We ran TASK on r²SCAN geometries on GaSb (F-43m) with Si on 6.25% of the Ga sites (1.1×10²¹ cm⁻³) (periodic array of neutral dopants, at the undoped r2SCAN+rVV10 lattice, no spin-orbit coupling) (remark: the same calculation in HSE06 missed its lab check; the sampled k-points may miss some valleys) and found that its optical band gap widening (undoped host, same electron concentration, jellium background) is 0.744 eV, its electron optical mass in the jellium-doped pure host at equal carrier density is 0.202 m_e and its unscreened ħω_p (undoped host, same electron count, jellium background) is 2.74 eV.
When the F-43m GaAs host with tin incorporated at 3.12% of the arsenic lattice positions (6.9×10²⁰ cm⁻³) (periodic dopants in charge state q = 0, undoped lattice parameters from r2SCAN, w/o SOC) is calculated with TASK on r²SCAN geometries (remark: the same calculation in HSE06 missed its lab check), the optical band gap widening is 0.180 eV.